{"formula": "nickel scandium oxide (Ni2Sc2O7)", "sg": "Fd-3m", "xc": "r²SCAN+U and r²SCAN", "Raman shift Δν̃ of the most intense peak [1/cm]": 541, "integrated intensity of the strongest Raman line as a percentage of the total": 41, "Raman scattering efficiency of the most intense mode [×10⁻⁹ per cm per sr]": 4600, "Raman efficiency summed over all modes [×10⁻⁹ per cm per sr]": 11000, "average electronic contribution to the dielectric constant": 10.33}
{"formula": "barium terbium palladium oxide (BaTb2PdO5)", "sg": "P4/mbm", "case": "temp. 300 K", "xc": "r²SCAN", "phononic part of the thermal conductivity [W/(m·K)]": 3.3, "κL (isotopically pure) [W/(m·K)]": 3.3, "polycrystalline lattice thermal conductivity (100 nm grain size) [W/(m·K)]": 2.7, "lattice contribution to the thermal diffusivity [mm²/s]": 1.3, "isochoric volumetric heat capacity [MJ/(m³ K)]": 2.48, "anharmonic linewidth/frequency (heat-capacity-weighted, %)": 2.9}
{"formula": "strontium bismuth oxide (Sr4BiO7)", "sg": "P21", "xc": "r²SCAN", "E_form [eV per atom]": -2.3}
{"formula": "CuSr2O2Br2", "sg": "I4/mmm", "case": "temp. 600 K", "xc": "r²SCAN+rVV10", "phononic part of the thermal conductivity [W/(m·K)]": 2.0, "κL (isotopically pure) [W/(m·K)]": 2.0, "polycrystalline lattice thermal conductivity (100 nm grain size) [W/(m·K)]": 1.7, "lattice contribution to the thermal diffusivity [mm²/s]": 0.94, "isochoric volumetric heat capacity [MJ/(m³ K)]": 2.08, "anharmonic linewidth/frequency (heat-capacity-weighted, %)": 5.9}